Simulation summary

Formula & Symmetry & Case & Functional & Remark & Result \\
\hline
barium titanium rhenium oxide (Ba2TiReO6) & Fm-3m & on the lattice of Sr2TiReO6 & GGA-PBE & - & density of states within about 0.2 eV of the Fermi level 0.405 states/eV per atom \\
AsTaTe4 & Cmmm & at 2 GPa & GGA-PBE & doubtful & density of states within about 0.2 eV of the Fermi level 0.379 states/eV per atom \\
hcp zinc & - & - & GGA-PBE & - & density of states within about 0.2 eV of the Fermi level 0.181 states/eV per atom; mean Fermi velocity 14.64 10⁵ m/s \\
IrPtS2Te2 & Cm & -0.75% biaxial strain in the (001) plane & PBE+D3(BJ) & - & density of states within about 0.2 eV of the Fermi level 0.280 states/eV per atom; energy relative to the unstrained cell 0.893 meV/atom; mean in-plane stress, positive in tension -0.958 GPa \\
Ti-Pd-Cu compound Ti2PdCu & Pmm2 & - & GGA-PBE & - & density of states within about 0.2 eV of the Fermi level 1.075 states/eV per atom; mean Fermi velocity 2.482 10⁵ m/s \\
hafnium tantalum titanium silicide (HfTaTi2Si4) & Pmmm & - & RPBE & - & density of states within about 0.2 eV of the Fermi level 0.575 states/eV per atom \\
Pt-Au-Ag-Zn compound PtAuAg2Zn4 & Pmmm & - & GGA-PBEsol & - & density of states within about 0.2 eV of the Fermi level 0.290 states/eV per atom \\
lanthanum silver vanadium oxide (LaAgV2O6) & P4/mmm & at 8 GPa & GGA-PBEsol & - & density of states within about 0.2 eV of the Fermi level 0.353 states/eV per atom; spin polarisation near the Fermi level 12.31 %; largest spin moment on one atom 0.576 μB \\